1. tetragonal CaLa$_4$N$_4$ (I4/m): r²SCAN+rVV10 shear modulus 51 GPa, elastic modulus (E) 128 GPa
2. BaBe(PO4)F (Cc): r²SCAN B$_0$ 79 GPa
3. hexagonal Ca$_5$Ru$_{19}$P$_{12}$ (P$\bar{6}$2m): r²SCAN E$_f$ -0.78 eV per atom
4. MgHgSe2 (I-42d), neutral Hg vacancy, Hg-rich: r²SCAN formation energy 2.77 eV
5. trigonal Sc$_6$In$_2$O (P$\bar{3}$m1): r²SCAN+rVV10 net magnetic moment μ 0.41 μB per atom
6. tetragonal Hf$_2$MoIn (P4/mmm): r²SCAN+rVV10 E$_f$ -0.28 eV per atom
7. tetragonal LiGe (I4$_1$/a): r²SCAN+rVV10 (remark: metallic, and in good metals electrons carry most of the heat) average sound velocity v$_m$ 2.98 km s⁻¹, maximum sound velocity over all directions 4.86 km s⁻¹, min. single-crystal sound speed (all directions) 2.20 km s⁻¹, acoustic impedance Z (polycrystal) 18.1 MRayl, amorphous limit of the lattice thermal conductivity at 300 K from the Cahill model 0.78 W m⁻¹ K⁻¹
8. tetragonal Ni$_6$AlGe (P4/mmm), (111) face: r²SCAN electron work function 4.59 eV
9. Sc2Ir5GeB2 (P4/mbm), (110) surface: r²SCAN E$_{surf}$ 1.96 J m⁻²
10. GeSiTe3 (P21/c): r²SCAN+rVV10 E$_f$ 0.00 eV per atom
11. cubic Sr$_2$AlSbO$_6$ (Fm$\bar{3}$m): HSE06 mean atomic volume 11.7 A^3/atom
12. monoclinic BiSb$_3$F$_{20}$ (C2): r²SCAN+rVV10 mean atomic volume 13.3 A^3/atom
13. trigonal Ca$_{24}$Co$_5$ScO$_{36}$ (P$\bar{3}$): r²SCAN+U (remark: the magnetic order is undecided) largest atomic magnetic moment 1.09 μB, magnetisation μ$_{0M}$ 0.09 T, magnitude of the spin polarisation of the Fermi-level density of states 92 %, magnetic energy difference ΔE = E$_{other}$ − E$_{FM}$ (lowest-energy other order) 2 meV per magnetic atom
14. hexagonal AlZr$_4$N$_3$ (P6$_3$/mmc), (10$\bar{1}$0) face: r²SCAN (remark: on (10−10), O next to Zr, H to Al and Zr) adsorption energy ΔE$_{ads}$ of H$_2$O dissociated into neighboring fragments, calculated with r2SCAN -2.07 eV
15. orthorhombic CsCdAuS$_2$ (Cmme): evGW0 calculated bandgap 3.83 eV; vs measured: CsCdAuS2 (phase not stated): band gap = 3.0 eV
16. Th5Tc3 (P63/mcm), (0001) surface: r²SCAN+rVV10 E$_{surf}$ 1.42 J m⁻²